{"compound": "orthorhombic BeZnS2 (beryllium zinc sulfide)", "space_group": "Pmc21, #26", "system": "(010) face, film thickness 6.3 Å", "method": "HSE", "E_vac − E_VBM [eV]": 6.7}
{"compound": "tetragonal Au5AgSb (gold silver antimonide)", "space_group": "P4/mmm, #123", "system": "cadmium-on-antimony substitution (CdSb), sublattice concentration 1/4", "method": "GGA-PBEsol", "density of states within about 0.4 eV of the Fermi energy [states/eV per atom]": 0.347}
{"compound": "hexagonal TiVMo2N4 (titanium vanadium molybdenum nitride)", "space_group": "P-6m2, #187", "method": "GGA-PBEsol", "density of states within about 0.2 eV of the Fermi energy [states/eV per atom]": 0.405, "G_Hill [GPa]": 254.4, "Hill Young's modulus EH [GPa]": 614.9, "elastic modulus C11 [GPa]": 630.3, "elastic modulus C12 [GPa]": 184.1, "elastic modulus C13 [GPa]": 178.1}
{"compound": "rhombohedral InGa2B2P5", "space_group": "R3m, #160", "method": "r²SCAN", "remark": "doubtful", "effective mass of electrons [m₀]": 0.25}